Simulation summary

* KNa3GeNb2TeO12 (C2/m): PBEsol volume per atom 13.5 Å^3/atom
* WMoO<sub>6</sub> (Pc, no. 7): r2SCAN volume per atom 13.4 Å^3/atom
* ThMn<sub>2</sub>SiC (Cmcm, no. 63): SCAN volume per atom 15.5 Å^3/atom
* ZnAlON (P42/m): r2SCAN volume per atom 11.5 Å^3/atom
* Li<sub>5</sub>Ag<sub>3</sub>Be<sub>4</sub>F<sub>16</sub>·4H<sub>2</sub>O (P1, no. 1): r2SCAN volume per atom 10.9 Å^3/atom
* Lu<sub>2</sub>Sc<sub>2</sub>O<sub>4</sub>(OH)<sub>2</sub>Se (R-3m, no. 166): vdW-DF-cx volume per atom 12.2 Å^3/atom
* CoPt<sub>2</sub> (P6<sub>3</sub>/mmc, no. 194): r2SCAN volume per atom 14.2 Å^3/atom
* CdZn<sub>7</sub>As<sub>8</sub>O<sub>28</sub> (P1, no. 1): PBEsol volume per atom 12.0 Å^3/atom
* Ag<sub>2</sub>In<sub>2</sub>SiS<sub>6</sub> (Cc, no. 9): r2SCAN+rVV10 volume per atom 22.6 Å^3/atom
* Ac2Si2S7 (P21/c): r2SCAN volume per atom 24.1 Å^3/atom
* NaTiVO4 (Pnma): r2SCAN volume per atom 10.3 Å^3/atom
* MgCuTeSe3O10 (P1): r2SCAN+U+rVV10 volume per atom 13.5 Å^3/atom
* Ca<sub>16</sub>CuTi<sub>15</sub>O<sub>48</sub> (P-1, no. 2): r2SCANh volume per atom 11.0 Å^3/atom
* Nb<sub>2</sub>Mo<sub>2</sub>C<sub>3</sub> (C2/m, no. 12): r2SCAN volume per atom 12.1 Å^3/atom
* TiPt<sub>5</sub>Si (P4/mmm, no. 123): PBEsol volume per atom 15.0 Å^3/atom
* BiS<sub>2</sub> (bismuth disulfide) (Cmc2<sub>1</sub>, no. 36): r2SCAN+rVV10 volume per atom 24.4 Å^3/atom